First-principles data

- Ir$_{3}$RuSr$_{8}$O$_{16}$ [I$\bar{4}$]: DFT-r2SCAN states at Fermi level with spin-orbit coupling 0.19 per eV per atom